{"compound": "(101) surface of α-cristobalite SiO2 with 4.9 Q³ silanols per nm²", "system": "reaction Ta-O-H* + SiH3(NiPr2) → Ta-O-SiH3* + HNiPr2 (next cycle's ligand exchange; following O-H* + TaCl5 → O-TaCl4* + HCl and then O-TaCl4* + H2O → O-TaCl3(OH)* + HCl and then O-TaCl3(OH)* + H2O → O-TaCl2(OH)2* + HCl and then O-TaCl2(OH)2* + H2O → O-TaCl(OH)3* + HCl and then O-TaCl(OH)3* + H2O → O-Ta(OH)4* + HCl; the grafted Ta is bonded to one O and one OH of the surface), 1.63 nm² cell", "method": "r2SCAN+rVV10", "remark": "this method missed its lab check on barriers; a barrierless path may exist; a higher saddle may lie on the way; the saddle covers only a later part of the step; the saddle covers only part of the step", "reverse barrier height measured from the adsorbed product state [eV]": 0.42}
{"compound": "near-interface Ge dangling bond with two Si and one Ge back-bonds at SiO2 on strain-relaxed Si0.75Ge0.25(001)", "system": "0.9 Å into the Si0.75Ge0.25 from interface 1, total charge 0, reaction: Ge• + HF → Ge-F + H", "method": "r2SCAN meta-GGA", "remark": "one path at one site in one model; the released atom ends up bonded, not free; the products have a lower arrangement; not checked against measurements", "activation energy of the reverse reaction [eV]": 0.86, "energy change of the reaction (products minus reactants) [eV]": 0.39}
{"compound": "wurtzite-structured ZnO(10-10) with no adsorbates", "system": "reaction Zr(NMe2)4 → Zr(NMe2)3* + NMe2* (dissociative adsorption), 1.34 nm² cell", "method": "HSE06-D3(BJ)//r2SCAN+rVV10", "remark": "r2SCAN+rVV10 missed its lab check on barriers; a higher saddle may lie on the way; crowded by its periodic images; the saddle covers only a later part of the step; the saddle covers only part of the step", "reverse reaction barrier [eV]": 0.07}
{"compound": "otherwise H-covered InN(0001)", "system": "reaction OH* + H* → H2O(g) (recombinative desorption) at two neighbouring top atoms (In-OH and In-H), H on three top atoms in four, 1.30 nm² cell", "method": "rev-vdW-DF2//r2SCAN+rVV10", "remark": "r2SCAN+rVV10 missed its lab check on barriers; a structure isn't fully relaxed; its electronic state is in doubt; the surface rearranged as it relaxed", "reverse reaction barrier relative to the adsorbed product state [eV]": 0.86}